Calculated properties

Within r2SCAN+rVV10, MgSe (space group R-3m) is found to have a closest Mg–Se contact distance of 2.55 Å.